First-principles data

optB88-vdW//r²SCAN+rVV10 predicts that bis(ethylcyclopentadienyl)ruthenium adsorbed on a full inhibitor layer of bis(dimethylamino)dimethylsilane (bound by SiMe2(NMe2)2 → SiC6H17N2* + ½ H2; 2.0 per nm²) on bare Mo(110) slab (1.54 nm² periodic slab model) (remark: not checked against measurements) has a molecular adsorption energy (negative if bound) of -1.00 eV. r²SCAN+rVV10 predicts that Si2Cl6 adsorbed on methyl-terminated amorphous SiO2 with residual OH (2.8 Si-CH3 and 1.4 OH per nm²), a model of SiOCH (1.45 nm² periodic slab model) (remark: not checked against measurements; one patch of a glass that a learned potential made; the slab may have a lower form) has a molecular adsorption energy (negative if bound) of -0.54 eV. r²SCAN+rVV10 predicts that bis(cyclopentadienyl)dimethylhafnium adsorbed on a full inhibitor layer of (dimethylamino)trimethylsilane (bound by SiMe3(NMe2) + H* → SiC3H9* + C2H7N; 2.5 per nm²), less one molecule per cell, on a-HfO2 slab with 6.7 surface OH per nm² (1.19 nm² periodic slab model) (remark: not checked against measurements; one patch of a glass that a learned potential made) has a molecular adsorption energy (negative if bound) of -1.05 eV. r²SCAN+rVV10 predicts that tetrakis(dimethylamido)hafnium adsorbed on a full inhibitor layer of pivalic acid (bound by tBuCOOH + NH2* → C5H9O2* + NH3; 3.4 per nm²), less one molecule per cell, on amorphous Si3N4 surface with 4.3 NH2 nm⁻² and 4.3 NH nm⁻² (1.16 nm² periodic slab model) (remark: not checked against measurements; one patch of a glass that a learned potential made; the slab has a lower form) has a molecular adsorption energy (negative if bound) of -0.76 eV. RPBE//r²SCAN+rVV10 gives ethanol adsorbed on bare Ru(0001) slab (1.01 nm² periodic slab model) (remark: not checked against measurements) a molecular adsorption energy (negative if bound) of 0.02 eV. optB88-vdW//r²SCAN+rVV10 predicts that HfCl4 adsorbed on a full inhibitor layer of butanethiol (bound by BuSH → C4H9S* + H*; 5.1 per nm²) on bare C54-TiSi2(001) (1.57 nm² cell) (remark: not checked against measurements; the slab has a lower form) has a molecular adsorption energy (negative if bound) of -0.56 eV. optB88-vdW//r²SCAN+rVV10 predicts that HfCl4 adsorbed on a full inhibitor layer of N,N-dimethylaniline (bound by PhNMe2 → C8H10N* + ½ H2; 2.0 per nm²) on bare W(110) slab (1.48 nm² periodic slab model) (remark: not checked against measurements) has a molecular adsorption energy (negative if bound) of -0.98 eV. optB88-vdW//r²SCAN+rVV10 gives MoCl5 adsorbed on a full inhibitor layer of pivalic acid (bound by tBuCOOH + OH* → C5H9O2* + H2O; 3.6 per nm²) on amorphous Al2O3 with 7.2 OH per nm² (1.11 nm² cell) (remark: not checked against measurements; one patch of a glass that a learned potential made; the slab has a lower form) a molecular adsorption energy (negative if bound) of -0.57 eV. r²SCAN+rVV10 gives tetrakis(tert-butoxo)hafnium adsorbed on a full inhibitor layer of aniline (bound by aniline → C6H6N* + ½ H2; 5.4 per nm²), less one molecule per cell, on bare Cu(111) slab (1.48 nm² periodic slab model) (remark: not checked against measurements) a molecular adsorption energy (negative if bound) of -0.84 eV. rev-vdW-DF2//r²SCAN+rVV10 gives tricarbonyl(cycloheptatriene)molybdenum adsorbed on a full inhibitor layer of butanal (bound by butanal → C4H7O* + ½ H2; 5.6 per nm²), less one molecule per cell, on TiN (100), bare (1.78 nm² periodic slab model) (remark: not checked against measurements; its electronic state is in doubt) a molecular adsorption energy (negative if bound) of -0.48 eV. optB88-vdW//r²SCAN+rVV10 gives (cyclopentadienyl)tris(dimethylamido)hafnium adsorbed on H-capped silicon (100)-(2×1) surface, one H on each atom of the dimers (1.18 nm² periodic slab model) (remark: not checked against measurements) a molecular adsorption energy (negative if bound) of -0.87 eV. rev-vdW-DF2//r²SCAN+rVV10 predicts that tetrakis(dimethylamido)hafnium adsorbed on 4H-SiC(0001) with 1 ML of H (one atop each surface Si) (0.98 nm² periodic slab model) (remark: not checked against measurements; on the hexagonally stacked one of this polytype's two terraces) has a molecular adsorption energy (negative if bound) of -0.56 eV. r²SCAN+rVV10 predicts that bis(cyclopentadienyl)dimethylhafnium adsorbed on hydroxylated monoclinic ZrO2(-111), with 4.5 bridging OH per nm² (1.33 nm² cell) (remark: not checked against measurements; includes a rearrangement of the surface) has a molecular adsorption energy (negative if bound) of -1.08 eV. HSE06-D3(BJ)//r²SCAN+rVV10 predicts that bis(ethylcyclopentadienyl)ruthenium adsorbed on a full inhibitor layer of butylphosphonic acid (bound by BuPO3H2 + OH* → PC4H10O3* + H2O; 1.4 per nm²) on amorphous WO3 with 4.1 × 10¹⁴ OH/cm² (model of W native oxide) (1.46 nm² periodic slab model) (remark: not checked against measurements; its electronic state is in doubt; one patch of a glass that a learned potential made) has a molecular adsorption energy (negative if bound) of -1.04 eV. HSE06-D3(BJ)//r²SCAN+rVV10 predicts that ethanol adsorbed on amorphous TiO2 with 4.1 OH per nm² (1.46 nm² cell) (remark: not checked against measurements; one patch of a glass that a learned potential made) has a molecular adsorption energy (negative if bound) of -1.18 eV. RPBE//r²SCAN+rVV10 gives RuO4 adsorbed on amorphous RuO2 film on Ru(0001) bearing 3.8 OH/nm² (model of the native oxide on Ru) (1.57 nm² periodic slab model) (remark: not checked against measurements; a structure isn't fully relaxed; includes a rearrangement of the surface; its electronic state is in doubt; one patch of a glass that a learned potential made) a molecular adsorption energy (negative if bound) of 0.29 eV.